First-principles data

formula	case	method	remark	result
InGaZnO4 (R3m) with Sb on 11.1% of the Zn sites (1.4×10²¹ cm⁻³)	crystal with Ga and Zn in separate layers, periodic array of neutral dopants, at the undoped r2SCAN lattice, no spin-orbit coupling	LAK on r2SCAN geometries	not checked against measurements	Fermi level position above the CBM (pristine host, same electron density, compensating jellium) 1.312 eV
3C-SiC crystal (F-43m) with 1.5×10²¹ bismuth atoms per cubic centimeter incorporated on 3.12% of its carbon sites	non-SOC calculation, ordered array of neutral impurities, host at its undoped r2SCAN lattice constants	DFT (r2SCAN)	not checked against measurements	Fermi level position above the conduction band edge of the undoped host in the rigid-band approximation (RBA) at the same electron count 0.643 eV; electronic density of states at EF from the undoped band structure, rigidly filled with the same number of conduction electrons 4e+21 per eV per cm³
InGaZnO4 (R3m) with [Zr_Zn] = 7.7×10²⁰ cm⁻³ (6.25% of all Zn sites)	Ga and Zn on separate crystal planes, periodically arranged neutral dopants, cell fixed to the undoped r2SCAN one, spin-orbit interaction omitted	LAK on r2SCAN geometries	not checked against measurements	EF − E_CBM 1.367 eV
In2O3 (Ia-3) with H on 2.08% of the O sites (9.5×10²⁰ cm⁻³)	periodic array of neutral dopants, at the undoped r2SCAN lattice, no spin-orbit coupling	HSE06 on r2SCAN geometries	not checked against measurements	Fermi level position above the conduction band edge of the undoped host in the rigid-band approximation (RBA) at the same electron count 1.201 eV; electronic density of states at EF from the undoped band structure, rigidly filled with the same number of conduction electrons 1.5e+21 per eV per cm³
Ge (Fd-3m) doped with 0.781 at.% substitutional Sb (3.4×10²⁰ cm⁻³)	periodic dopants in charge state q = 0, undoped lattice parameters from r2SCAN, w/o SOC, CB edge taken as Ec(L)	TASK on r2SCAN geometries	not checked against measurements; the sampled k-points may miss some valleys	EF − E_CBM 0.274 eV
InGaZnO4 (R3m) with [Al_Zn] = 4.9×10²⁰ cm⁻³ (4% of all Zn sites)	Ga and Zn on separate crystal planes, periodically arranged neutral dopants, cell fixed to the undoped r2SCAN one, spin-orbit interaction omitted	DFT (r2SCAN)	not checked against measurements	Fermi level position above the CBM (pristine host, same electron density, compensating jellium) 0.789 eV
Te-doped InAs (F-43m, 6.6×10²⁰ cm⁻³, 3.7% of As sites substituted)	neutral dopants in a periodic supercell, lattice constants fixed at the undoped r2SCAN+rVV10 values, without SOC	HSE06 on r2SCAN geometries	not checked against measurements; the sampled k-points may miss some valleys	EF − E_CBM 1.379 eV
Ge (Fd-3m) doped with 0.781 at.% substitutional Bi (3.4×10²⁰ cm⁻³)	periodic dopants in charge state q = 0, undoped lattice parameters from r2SCAN, w/o SOC, CB edge taken as Ec(L)	TASK on r2SCAN geometries	not checked against measurements	Fermi level position above the conduction band edge of the undoped host in the rigid-band approximation (RBA) at the same electron count 0.275 eV; electronic density of states at EF from the undoped band structure, rigidly filled with the same number of conduction electrons 2e+21 per eV per cm³
S-doped GaAs (F-43m, 8.1×10²⁰ cm⁻³, 3.7% of As sites substituted)	non-SOC calculation, ordered array of neutral impurities, host at its undoped r2SCAN lattice constants	LAK on r2SCAN geometries	not checked against measurements; the sampled k-points may miss some valleys	Fermi level position above the CBM (pristine host, same electron density, compensating jellium) 0.617 eV
I-doped ZnO (P63mc, 6.25% of O sites substituted, 2.6×10²¹ cm⁻³)	non-SOC calculation, ordered array of neutral impurities, host at its undoped r2SCAN lattice constants	HSE06 on r2SCAN geometries	not checked against measurements	Fermi level position above the CBM (pristine host, same electron density, compensating jellium) 1.854 eV
Bi-doped Ge (Fd-3m, 3.12 at.% substitutional Bi, 1.4×10²¹ cm⁻³)	periodic dopants in charge state q = 0, undoped lattice parameters from r2SCAN, w/o SOC, CB edge taken as Ec(L)	TASK on r2SCAN geometries	not checked against measurements; the Fermi level is uncertain; the sampled k-points may miss some valleys	EF − E_CBM 0.503 eV